Formula & System & Method & Remark & E_t − E_V (+1/-1, o-HfO2) [eV] \\
\hline
(V_O + H) near the interface of amorphous SiO2 with overlying orthorhombic HfO2(100) & 0.7 Å into the orthorhombic HfO2 from interface 1 & TASK & one site in one model; the same calculation in HSE06 missed its lab check & 5.25 \\